Calculated properties

Within DFT (PBEsol), an aluminum substitutional on tin (AlSn) (next to 2 C and 2 Ge) in SnSi₂CGe₂ in P1 (1 out of 6) is found to have a substitution energy E_sub of -0.93 eV.
The (11-20) surface of HfNb2VC4 in R3m (7.9 Å film) was studied in r2SCAN meta-GGA, where its surface formation energy equals 3.24 J/m².
Within r2SCAN meta-GGA, NiSi₂ (nickel silicide) in I4/mcm is found to have a density of states within about 0.2 eV of the Fermi energy of 0.251 states/eV per atom.
Within DFT (PBEsol), BaAl₂TiO₆ (barium aluminum titanium oxide) in R-3 (remark: doubtful: it includes the strain energy of another functional's geometry) is found to have an enthalpy of formation of -3.04 eV/atom.